First-principles data

| formula | space group | system | method | remark | result |
|---|---|---|---|---|---|
| a-ZrO2 with an AgHf overlayer | - | - | r²SCAN with HSE06 band edges | a learned potential made the glass; doubtful | hole barrier 4.21 eV |
| PdCoO2 (01-12) (R-3m) on top of RbH (100) (Fm-3m) | - | - | r²SCAN+rVV10 | this method failed a lab check: work of separation | work of separation 0.791 J/m² |
| Ni3P (101) (I-4) on top of Ca2V2O7 (001) (P-1) | - | - | r²SCAN+rVV10 | this method failed a lab check: work of separation | work of separation 1.24 J/m² |
| Pd2B (110) (Pnnm) on top of CdSe (10-10) (P6_3mc) | - | - | r²SCAN+rVV10 | this method failed a lab check: work of separation | work of separation 1.33 J/m² |
| Pt on an AlAs (110) substrate | - | - | r2SCAN meta-GGA | - | interface energy -1.78 J/m² |
| NiB (010) (Cmcm) contact on CaO (100) (Fm-3m) | - | - | r²SCAN+rVV10 with HSE06 band edges | this method failed a lab check: a barrier's change between two metals on one substrate | electron barrier 2.79 eV; hole barrier 2.53 eV |
| FePt (100) (P4/mmm) contact on InGa3N4 (010) (Cm) [wurtzite (11-20)] | - | - | r²SCAN+rVV10 with HSE06 band edges | this method failed a lab check: a barrier's change between two metals on one substrate | electron barrier 0.599 eV; hole barrier 1.59 eV |
| P-3m1 MgCl2(0001) on P63/mmc InSe(0001) | - | - | r²SCAN+rVV10 with HSE06 band edges | - | valence offset (film less substrate) -3.25 eV; conduction offset (film less substrate) 2.63 eV |
| LaCd (110) (Pm-3m) on top of Cu (111) (Fm-3m), coincidence cell 3 | - | - | r²SCAN+rVV10 | - | work of separation 2.53 J/m²; shortest distance across 2.62 Å; contact potential -1.75 eV |
| CsO (010) (Immm) on an InP (111)B (F-43m) substrate | - | - | r²SCAN+rVV10 with HSE06 band edges | - | valence offset (film less substrate) 0.135 eV; conduction offset (film less substrate) 1.98 eV |
| BiGaO3 (010) (Pcca) on a Ga2O3 (01-12) (R-3c) substrate, coincidence cell 2 | - | - | r²SCAN+rVV10 with HSE06 band edges | - | valence offset (film less substrate) 1.16 eV; conduction offset (film less substrate) -0.534 eV |
| LaSn3 (110) (Pm-3m) on top of W (110) (Im-3m) | - | - | r²SCAN+rVV10 | - | work of separation 2.75 J/m²; shortest distance across 2.70 Å; contact potential -0.638 eV |
| Cu2SiSe3 (010) (Cc) on top of ZnSe (110) (F-43m) | - | - | r²SCAN+rVV10 | - | work of separation 1.08 J/m²; shortest distance across 2.38 Å; interface dipole 0.441 eV |
| Ni2Si on a Si (100) substrate, with segregated Te | - | - | r2SCAN meta-GGA | - | interface energy 1.28 J/m² |
| Fe3Al | Fm-3m | (210) surface | r2SCAN meta-GGA | - | surface energy 2.20 J/m2 |
| Ga (111) (Cmce) on top of Ta4AlC3 (0001) (P6_3/mmc) | - | - | r²SCAN+rVV10 | - | work of separation 3.34 J/m²; shortest distance across 2.70 Å; contact potential -0.459 eV |
| Ag (111) (Fm-3m) on top of Ta2O5 (100) (C2/c) | - | - | r²SCAN+rVV10 | this method failed a lab check: work of separation | work of separation 0.647 J/m² |
| ScPt (110) (Pm-3m) contact on Dy2O3 (110) (Ia-3) | - | - | r²SCAN+rVV10 with HSE06 band edges | this method failed a lab check: a barrier's change between two metals on one substrate; 4f levels left out | electron barrier 1.27 eV; hole barrier 4.22 eV |
| F-43m BAs(110) on F-43m ScNiSb(110) | - | - | r²SCAN+rVV10 | - | work of separation 1.57 J/m²; shortest distance across 2.07 Å; interface dipole 1.06 eV |
| CuAu (101)/ZrO2-terminated BaZrO3 (001) stack | - | - | r²SCAN+rVV10 | this method failed a lab check: a work of adhesion's change between two substrates | work of separation 1.13 J/m²; work of adhesion (at most twice the metal's surface energy) 1.13 J/m²; contact angle 101 degrees |
| P63/mmc AlTi4N3(0001) on Pnma Sb2Se3(101) | - | - | r²SCAN+rVV10 | - | shortest distance across 2.41 Å; interface dipole -0.498 eV |
| ZrO2 (100) (P4_2/nmc) on top of Sc4C3 (110) (I-43d), coincidence cell 2 | - | - | r²SCAN+rVV10 | - | shortest distance across 1.99 Å |
| ZrMo2 (100) (Fd-3m) on top of HfMo2 (100) (Fd-3m), coincidence cell 2 | - | - | r²SCAN+rVV10 | - | work of separation 6.64 J/m²; shortest distance across 2.66 Å; contact potential 0.0211 eV |
| YAg (110) (Pm-3m) on top of Co2FeAl (110) (Fm-3m) | - | - | r²SCAN+rVV10 | - | work of separation 2.94 J/m²; shortest distance across 2.52 Å; contact potential -1.41 eV |
| Ag (111) (Fm-3m) on top of SrSb2O6 (10-11) (P-31m) | - | - | r²SCAN+rVV10 | this method failed a lab check: work of separation | work of separation 0.936 J/m² |
| Ti8W7 (201) surface | P4_2/mnm | - | r2SCAN meta-GGA | - | work function 3.72 eV |
| CeO2 (111) (Fm-3m) on a CaF2 (111) (Fm-3m) substrate | - | - | r²SCAN+rVV10 with HSE06 band edges | - | valence offset (film less substrate) 2.48 eV; conduction offset (film less substrate) -3.53 eV |
| RuO2 (100) (P4_2/mnm) contact on BiI3 (01-12) (R-3) | - | - | r²SCAN+rVV10 with HSE06 band edges | this method failed a lab check: a barrier's change between two metals on one substrate | electron barrier 0.855 eV; hole barrier 1.15 eV |
| Ti3O4 | I4/mmm | - | r2SCAN meta-GGA | - | energy of formation -3.02 eV/atom |
| ZnSe (110) (F-43m) on an AgInS2 (110) (I-42d) substrate | - | - | r²SCAN+rVV10 with HSE06 band edges | - | valence offset (film less substrate) 0.0814 eV; conduction offset (film less substrate) 0.969 eV |
| ZrO2 (100) (Pca2_1) on a Ca2V2O7 (101) (P-1) substrate | - | - | r²SCAN+rVV10 with HSE06 band edges | - | valence offset (film less substrate) 0.563 eV; conduction offset (film less substrate) 1.55 eV |
| Ca3WO6 (10-1) (P2_1/c) on top of CdS (110) (F-43m) | - | - | r²SCAN+rVV10 | - | work of separation 1.11 J/m²; shortest distance across 2.15 Å; interface dipole -0.915 eV |